DFT results

At the DD-PBE0 on HSE06 geometries level, the S_O–Sr_Hf pair in baddeleyite-type hafnium oxide (charge +1, spin 1/2, on the O site with 3 Hf at a mean 2.08 Å, about C1 symmetry, nucleus: Sr with 6 O at 2.25 to 2.51 Å and 1 S at 2.74 Å, part of the defect, 2.74 Å from the atom with the most spin) (remark: this charge is never the stable one; the isotropic part lacks core polarization) shows an isotropic HFC of ⁸⁷Sr of -0.41 MHz and an axial hyperfine constant b(⁸⁷Sr) (with A∥ = a + 2b) of -2.15 MHz.

At the PBEsol on HSE06 geometries level, the Sr_Hf–Vac_O pair in HfZrO4 (HZO) in Pc, monoclinic (polar orthorhombic phase, Hf and Zr in alternate (001) planes, charge -1, spin 1/2, on the O site with 2 Hf and 1 Zr at a mean 2.11 Å, about C1 symmetry, nucleus: Sr with 7 O at 2.33 to 2.89 Å, part of the defect, 3.67 Å from the atom with the most spin) (remark: the isotropic part lacks core polarization) shows an isotropic HFC of ⁸⁷Sr of -58.2 MHz and an axial hyperfine constant b(⁸⁷Sr) (with A∥ = a + 2b) of -6.17 MHz.